| formula | system | method | result |
|---|---|---|---|
| the third transition state in the aqueous cleavage of the Ga-P bond of Ga(OH)2(H2O)-PH2 (a cluster model of GaP) by H3PO4 | 1 further explicit water, etchant at 1 mol/L, a path on which the metal first binds the new group; at this point: Ga-P breaks | B3LYP-D4/C-PCM | Ga-P distance (bond to the leaving group) 3.228 Å; magnitude of the imaginary frequency 59 cm-1 |
| TS-1 of the aqueous oxidation of the Ga–P bond of Ga(OH)₂(H₂O)–PH₂ (cluster representing GaP) by H₂O₂ | 3 further explicit waters, etchant at 1 mol/L, multistep oxidation; at this point: Ga-O forms and 2 H transfers | B3LYP-D4/C-PCM | Ga-P distance (bond to the leaving group) 2.339 Å; magnitude of the imaginary frequency 1074 cm-1; Ga-O distance (forming bond) 2.135 Å; angle between the forming bond and the bond to the leaving group 94 degrees |